DFT results

hybrid DFT (HSE06) predicts that a Be-on-Si substitution in a-SiN₁.₃₃₃ (remark: this method missed its lab check in oxides; a learned potential made the glass) has a standard deviation of the vertical -1 → -2 trap level above the valence band edge, taken over sites of 0.71 eV.